| Compound | Symmetry | Case | Theory | Average Mg–Si bond length (3 bonds of the defect Mg, 64-site supercell, single k-point) [angstrom] |
|---|---|---|---|---|
| diamond cubic Si | Fd-3m | Mg on Si's site, charge -1, C3v but nearly Td symmetry | PBEsol at r²SCAN's lattice | 2.500 |